DFT results

interstitial H in amorphous InGaZnO4 of low density (4.75 g/cm³), 168-atom sample no. 2, Fermi level at the conduction band minimum, against ½H2 by r²SCAN (remark: a learned potential made the glass; the activation energy is too high, to judge by measurements) => combined formation (lowest) and long-range migration energy, E_f + Eb, in the +1 charge state 0.53 eV
hydrogen interstitial (H_i) in amorphous Ga-Zn oxide with Ga:Zn = 5:1, 174-atom sample no. 2, Fermi level at the conduction band minimum, against ½H2 by HSE (remark: a learned potential made the glass; the activation energy is too high, to judge by measurements) => combined formation (lowest) and long-range migration energy, E_f + Eb, in the +1 charge state 0.91 eV
hydrogen interstitial (H_i) in amorphous In-Zn oxide with In:Zn = 1:3, 153-atom sample no. 7, Fermi level at the conduction band minimum, against ½H2 by DD-PBE0 (remark: a learned potential made the glass; the activation energy is too high, to judge by measurements) => combined formation (lowest) and long-range migration energy, E_f + Eb, in the +1 charge state 0.26 eV
an O vacancy in amorphous In2O3, mean over samples, Fermi level at the conduction band minimum, against ½O2 by HISS (remark: a learned potential made the glass; not checked against measurements) => combined formation (lowest) and long-range migration energy, E_f + Eb, in the +2 charge state 3.26 eV
interstitial H in amorphous In-Ga oxide (In:Ga = 1:2), mean over samples, Fermi level at the conduction band minimum, against ½H2 by r²SCAN (remark: a learned potential made the glass; the activation energy is too high, to judge by measurements) => combined formation (lowest) and long-range migration energy, E_f + Eb, in the +1 charge state 0.37 eV
hydrogen interstitial defect in amorphous In-Ga-Zn oxide of metal composition In:Ga:Zn = 5:1:3, 168-atom sample no. 3, Fermi level at the conduction band minimum, against ½H2 by HSE06 (relaxed in HSE06) (remark: a learned potential made the glass; the activation energy is too high, to judge by measurements) => combined formation (lowest) and long-range migration energy, E_f + Eb, in the +1 charge state 0.05 eV
hydrogen interstitial defect in amorphous In-Ga-Zn oxide of metal composition In:Ga:Zn = 2:1:3, 162-atom sample no. 6, Fermi level at the conduction band minimum, against ½H2 by DD-PBE0 (remark: a learned potential made the glass; the activation energy is too high, to judge by measurements) => combined formation (lowest) and long-range migration energy, E_f + Eb, in the +1 charge state 0.44 eV
hydrogen interstitial defect in amorphous In-Ga-Zn oxide of metal composition In:Ga:Zn = 2:1:2, 161-atom sample no. 4, Fermi level at the conduction band minimum, against ½H2 by HSE (remark: a learned potential made the glass; the activation energy is too high, to judge by measurements; corrected for the glass's own relaxation) => combined formation (lowest) and long-range migration energy, E_f + Eb, in the +1 charge state -0.17 eV
an O vacancy in amorphous Ga2O3, 180-atom sample no. 4, Fermi level at the conduction band minimum, against ½O2 by HISS (remark: a learned potential made the glass; not checked against measurements; corrected for the glass's own relaxation; a lower path may be missing) => combined formation (lowest) and long-range migration energy, E_f + Eb, in the +2 charge state 6.20 eV
O-vacancy defect in a-In-Ga-Zn-O of metal composition In:Ga:Zn = 2:3:1 (atomic), 174-atom sample no. 4, Fermi level at the conduction band minimum, against ½O2 by HSE (remark: a learned potential made the glass; not checked against measurements; corrected for the glass's own relaxation) => combined formation (lowest) and long-range migration energy, E_f + Eb, in the +2 charge state 3.58 eV
interstitial H in amorphous In-Zn oxide (In:Zn = 5:1), 174-atom sample no. 1, Fermi level at the conduction band minimum, against ½H2 by HISS (remark: a learned potential made the glass; the activation energy is too high, to judge by measurements) => combined formation (lowest) and long-range migration energy, E_f + Eb, in the +1 charge state 0.01 eV
hydrogen interstitial (H_i) in amorphous In-Zn oxide with In:Zn = 2:1, 168-atom sample no. 8, Fermi level at the conduction band minimum, against ½H2 by DD-PBE0 (remark: a learned potential made the glass; the activation energy is too high, to judge by measurements; corrected for the glass's own relaxation) => combined formation (lowest) and long-range migration energy, E_f + Eb, in the +1 charge state 0.05 eV